When the (100) Cu2 Y1 surface [Imma] (film 6.4 angstroms in thickness) is calculated with GGA-PBEsol, the surface energy is 1.51 J/m².
We ran Vashishta (force field) on the (100) surface of alpha-cristobalite SiO2 [P43212] (7.6 Å film) and found that its surface energy is 0.71 J/m². In experiments on SiO2 (amorphous), the mean surface energy is 0.259 J/m² (296 K, surface enthalpy, dried precipitated silica gel, heat of solution calorimetry).
When the (110) surface of zinc-blende InP [F-43m] (10.4 Å film) is calculated with GGA-PBE (remark: doubtful: it includes the strain energy of another functional's geometry), the surface energy is 0.59 J/m². Measurements on the (110) surface of InP (F-43m) find a surface energy of 0.86 J/m² ((110) face, fracture surface energy).
When the (010) Li1 N3 Na2 O6 surface [Imm2] (film 10.3 angstroms in thickness) is calculated with r2SCAN+rVV10 (remark: doubtful: it includes the strain energy of another functional's geometry), the surface energy is 0.35 J/m².
We ran r2SCAN+SOC on the (110) surface of rock-salt HfN [Fm-3m] (12.7 Å film) (remark: doubtful: it includes the strain energy of another functional's geometry) and found that its surface energy is 2.86 J/m².
We ran LDA on the (0001) Au1 Li2 P1 surface [P6_3/mmc] (film 7.8 angstroms in thickness) (remark: doubtful: it includes the strain energy of another functional's geometry) and found that its surface energy is 0.50 J/m².
We ran GGA-PBE on the (11-20) Ca3 S1 Se2 surface [P-6m2] (film 10.2 angstroms in thickness) and found that its surface energy is 0.71 J/m².
When the (010) Au1 Bi1 Co1 In1 surface [Pmn2_1] (film 14.2 angstroms in thickness) is calculated with PET-OMat-S (machine-learned potential), the surface energy is 0.64 J/m².
We ran MACE-MPA-0 (machine-learned potential) on the (110) Al1 Co1 Cu1 W1 surface [P4mm] (film 3.9 angstroms in thickness) and found that its surface energy is 2.01 J/m².
We ran rSCAN on the (110) rock-salt LiCl surface (film 12.6 angstroms in thickness) (remark: doubtful: it includes the strain energy of another functional's geometry) and found that its surface energy is 0.39 J/m².
We ran PW91 on the (100) Al1 La1 O3 surface [I4/mcm] (film 8.1 angstroms in thickness) (remark: doubtful: it includes the strain energy of another functional's geometry) and found that its surface energy is 1.37 J/m².
When the (010) Ca1 F4 Mg1 surface [Cmmm] (film 10.7 angstroms in thickness) is calculated with LAK (remark: doubtful: it includes the strain energy of another functional's geometry), the surface energy is 0.72 J/m².